DFT results

| compound | space group | system | experiment | functional | remark | result |
|---|---|---|---|---|---|---|
| ZnO (zinc oxide) | F-43m, cubic | -4.5% biaxial strain in the (110) plane | - | Tersoff (force field) | - | lowest optical phonon at the zone centre (negative if imaginary) 557.1 cm⁻¹ |
| GeSn₃C₆ | Cm, monoclinic | - | - | PET-MAD-S 1.6 (machine-learned potential) | - | lowest optical phonon at the zone centre (negative if imaginary) -51.47 cm⁻¹ |
| Ga7AlSb2As6 | R3 | - | - | GGA-PBEsol | - | density 5.681 g/cm³; mean distance to the nearest neighbour 2.472 Å; lattice constant a 10.02 Å; lattice constant c 12.18 Å; mean distance from the Sb site to its 4 nearest neighbours 2.671 Å |
| zinc-blende SnGe | - | - | - | LDA | - | shear modulus (Hill average) 32.15 GPa; Young's modulus (Hill average) 80.85 GPa; elastic constant C11 86.37 GPa; elastic constant C12 40.19 GPa; elastic constant C44 40.12 GPa |
| FeAsCl | Pmn2₁, orthorhombic | at 2.5 GPa | - | revPBE | - | calculated band gap 0.44 eV |
| In₄GaP₃Sb₂ | Cm, monoclinic | - | - | PET-OMat-S+D3(BJ) (machine-learned potential) | - | volume 27.7 Å³/atom |
| YIn₂Al₂N₅ | Cm, monoclinic | +1% uniaxial strain along [010] | - | CHGNet 0.3.0+D3(BJ) (machine-learned potential) | - | energy relative to the unstrained cell 0.374 meV/atom; uniaxial stress, positive in tension 0.942 GPa |
| TaMoN2 | P-6m2 | - | - | MS2 | doubtful: it includes the strain energy of another functional's geometry | formation energy -0.71 eV/atom |
| SiO₂ (silica) | Pna2₁, orthorhombic | +2.25% shear strain between [100] and [010] | SiO2 (amorphous): electron mass = 0.5 m_e (film, tunnelling effective mass, thermally grown thin oxide, Fowler-Nordheim tunnelling) | optB88-vdW | - | electron effective mass 0.55 m_e |
| FeNiGe₂O₆ | C2/c, monoclinic | - | - | PBE+U | - | formation energy -1.86 eV/atom |
| Zn₃S₂Se | Imm2, orthorhombic | - | - | GGA-PBEsol | - | bulk modulus 74 GPa |
| NiAu | C2/m, monoclinic | -2% biaxial strain in the (100) plane | - | GGA-PBEsol | - | magnetic moment 0.16 μB/atom |
| SrBiSe₂F | - | isolated sheet | - | HSE06@PBE | - | calculated smallest direct gap 0.982 eV |
| PdIr₃Ge₄ | Pm, monoclinic | - | - | PET-OMat-S (machine-learned potential) | without LO-TO splitting | highest zone-center phonon 250 cm-1 |
| BiScO₃ (bismuth scandate) | P3m1, trigonal | - | - | PBE0 | - | calculated smallest direct gap 2.926 eV |
| Co₃NiSi₄ | R3, rhombohedral | -1% biaxial strain in the (0001) plane | - | PET-OMAD-S (machine-learned potential) | - | volume 10.5 Å³/atom |